Calculations on amorphous Co78B12Si10 with r2SCAN (remark: a learned potential made the glass) yield a dens. of 8.101 g/cc, an average number of nearest neighbors per atom of 12.2, an average bond length d_avg of 2.440 Å and an energy of formation of -0.0126 eV atom⁻¹.